Computed values

HSE06 hybrid DFT run on cadmium diarsenide (C2221, No. 20) finished: theoretical band gap = 1.67 eV [measured: CdAs2 (tetragonal, I4122): band gap 1.0 eV]
r2SCAN meta-GGA run on Zn2BeTe2Se (Cmc21) finished: ion-clamped dielectric constant (r²SCAN) = 7.11
r2SCAN meta-GGA run on Cd2ZnI6 (P-31m) finished: ΔH_f = -0.67 eV/atom
r2SCAN+rVV10 run on PoTe (P2) finished: modulus of rigidity = 17 GPa, Young's modulus = 42 GPa
r2SCAN+U run on Ni2NaKO4 (P1, No. 1) finished: average volume per atom = 13.7 Å^3/atom
r2SCAN+rVV10 run on Bi2BeCs6Te (R-3m, No. 166) finished: ΔH_f = -0.67 eV/atom
r2SCAN+rVV10 run on HgMg2Te3 (Cc, No. 9) finished: average volume per atom = 33.8 Å^3/atom
r2SCAN meta-GGA run on SnIn7O12 (R-3, No. 148) finished: bulk modulus = 156 GPa